Computed values

* 4H-SiC, O–As complex (O$_{C}$–As$_{Si}$), 4H polytype, charge +1, Cs symmetry, atom: the defect's O, with 3 Si as neighbours: RPBE at r2SCAN's lattice Einstein wavenumber ν̃_E in the stiffest direction with the remaining atoms held fixed 534 cm⁻¹